Simulation summary

We ran r²SCAN on a dilute Ca solute in L12 Cu3Al (space group Pm-3m) and found that its heat of solution of calcium on the aluminum sublattice is 1.37 eV, its ΔH_sol(Ca on Al site) at saturation is 2.05 eV, its misfit volume of substitutional calcium on the aluminum sublattice is 12.6 Å^3 and its Ca_Al–vacancy binding energy is 0.66 eV.
When Sr2BiScO6 (space group P21/c) is calculated with r²SCAN, the bulk elastic modulus is 141 GPa.
We ran r²SCAN on Zr2TaC3 (space group Immm) and found that its bulk elastic modulus is 266 GPa.
We ran r²SCAN on Ba3CuScZrO7 (space group #129) and found that its mean atomic volume is 16.3 Å³/atom.
We ran band alignment (HSE06, as a correction to r²SCAN) on the (100) facet of GdTaO4 (space group #14) (remark: about 1.4 eV more on a face of like energy) and found that its valence-band discontinuity ΔEv seen by holes from cubic SiC (HSE06 hybrid functional) is 0.04 eV and its minimum band offset relative to cubic SiC at the most stable surface (HSE06) is 0.04 eV.
When BeV2Si21O48 (space group #5) is calculated with r²SCAN+rVV10, the total magnetic moment per atom is 0.00 Bohr magnetons per atom.
We ran r²SCAN+rVV10 on CsAcTe2 (space group #166) and found that its mean atomic volume is 45.7 Å³/atom.
When the (10-14) facet of LaGe3 (space group #166) is calculated with r²SCAN, the E_vac − EF is 3.85 eV.
We ran r²SCAN on the (10-11) facet of Na2RhF6 (space group #162) and found that its surface energy γ is 0.28 J/m^2.
We ran r²SCAN+U on Cs2CuV2O8 (space group P21) and found that its shear modulus is 9 GPa and its Young modulus is 24 GPa.
We ran r²SCAN on Y3Co7Au2 (space group #51) and found that its theoretical VBM–CBM gap is 0.00 eV.
When delta-LiV2O5 is calculated with PBE0, the theoretical smallest direct gap is 3.14 eV, the mass density is 3.12 g/cm³ and the E_hull (compound itself excluded from the hull) is 43 meV/atom.
We ran r²SCAN on TiV3Ni12 (space group #123) and found that its root-mean-square Fermi speed ⟨v_F²⟩^(1/2) is 3.15 10⁵ m/s, its intraband plasma frequency for a-axis polarisation is 3.54 eV, its plasma frequency for light polarized along b is 3.54 eV and its c-axis plasma energy ħω_p is 3.85 eV.
We ran LDA on ThSb3N (space group #11) and found that its theoretical VBM–CBM gap is 0.00 eV.
We ran r²SCAN on TlY2Pa3O12 (space group #164) (remark: the crystal is unstable) and found that its O2 release energy is 0.81 eV per molecule.
We ran a search for hops corrected in HSE06 (with a learned potential, which alone relaxed some or all structures) on Mg32TeSe25S6 (space group P-6m2) and found that its Mg vacancy migration barrier along the lowest-energy path (HSE06) is 0.30 eV.
When BaMn2AsN (space group #63) is calculated with r²SCAN, the bulk elastic modulus is 66 GPa.
When the (001) facet of Fe6CoGe (space group #123) is calculated with r²SCAN, the surface energy γ is 1.96 J/m^2.
When Zn2FeRu(P2O7)2 (space group #2) is calculated with r²SCAN+D4, the shear modulus is 56 GPa and the Young modulus is 148 GPa.
When Ba3SiO4 (space group #140) is calculated with r²SCAN, the theoretical VBM–CBM gap is 0.00 eV.
We ran r²SCAN+U on Li2Ni3FeSc2O8 (space group #5) and found that its bulk elastic modulus is 170 GPa.
When moganite (SiO2) is calculated with r²SCAN, the mass density is 2.63 g/cm³, the E_hull (compound itself excluded from the hull) is -388 meV/atom and the cohesive energy is 6.47 eV atom⁻¹. Measurements on SiO2 (hexagonal quartz-like) find a density of 2.65 g/cm³. Measurements on SiO2 (quartz, P3121) find a cohesive energy of 1851 kJ/mol (0 K).
We ran r²SCAN on LiZnAsO4 (space group R3) and found that its mean atomic volume is 12.8 Å³/atom.
We ran r²SCAN+rVV10 on Nb3W2Si3C (space group P63/mcm) and found that its E_hull (compound itself excluded from the hull) is -11 meV/atom and its electronic DOS g(EF) is 0.54 per eV per atom.
When AlCl2 (space group #52) is calculated with HSE06, the theoretical VBM–CBM gap is 4.20 eV.
We ran r²SCAN on the (100) facet of cubic spinel ZnIn2O4 and found that its ionization potential is 6.06 eV.
When Hf6Zr7AsN12 (space group #187) is calculated with PBEsol, the mass density is 10.27 g/cm³, the E_hull (compound itself excluded from the hull) is 35 meV/atom and the electronic DOS g(EF) is 0.18 per eV per atom.
When CsGaTe2 (space group C2/c) is calculated with r²SCAN, the mass density is 4.52 g/cm³, the E_hull (compound itself excluded from the hull) is 23 meV/atom and the cohesive energy is 2.90 eV atom⁻¹.
We ran r²SCAN on LuAlF6 (space group #148) and found that its mass density is 4.65 g/cm³, its E_hull (compound itself excluded from the hull) is 29 meV/atom and its cohesive energy is 5.75 eV atom⁻¹.
When the (010) facet of Ga2Ge2O7 (space group #14) is calculated with r²SCAN (remark: perhaps lowered by a distortion), the surface energy γ is 1.23 J/m^2.
When Rb2CuNbOTe3 (space group #14) is calculated with r²SCAN, the shear modulus is 8 GPa and the Young modulus is 20 GPa.
When the point defect H_{i} in TiSn3O8 (space group #13) is calculated with the study of a defect in HSE06 (with r²SCAN+rVV10's lattice and size correction), the formation energy of interstitial H⁺ at the valence band maximum (HSE06, relative to H2 gas) is -2.66 eV.